{"compound": "tetragonal Fe3Co", "space_group": "P4/mmm, No. 123", "method": "r2SCAN+rVV10", "ρ_calc [g/cm³]": 8.29, "signed distance to the hull of all other phases (positive above) [meV per atom]": 5, "E_coh [eV/atom]": 5.07, "total density of states (TDOS) at E_F [per eV per atom]": 0.31}